Calculated properties

## Pd7ZnAs2 (I4/mmm, No. 139)
DFT-r2SCAN results
C_abs/V of a small sphere in water (400–700 nm): 18 μm²/μm³
C_abs/V of a small sphere in water (700–1350 nm): 4.9 μm²/μm³

## SrPdGa11 (C2/m)
DFT-r2SCAN results
C_abs/V of a small sphere in water (400–700 nm): 6.9 μm²/μm³
C_abs/V of a small sphere in water (700–1350 nm): 2.0 μm²/μm³